Calculated properties

Task: estimate the PET-OMat-S (machine-learned potential) result for Pb7S4Se3 (R-3m).
Answer: volume 28 Å³/atom

Task: estimate the AM05 result for rhombohedral HfMg2GeO6 (R3).
Answer: computed band gap 3.9 eV

Q: What does DFT (PBEsol) give for orthorhombic Ti2NbHfO8 (Pmmm) (at 16 GPa)?
A: The volume is 11 Å³/atom.

Task: estimate the DFT (PBE) result for alpha-sodium disulfide (P-62m) (-1% biaxial strain in the (0001) plane).
Answer: electron effective mass 0.38 m_e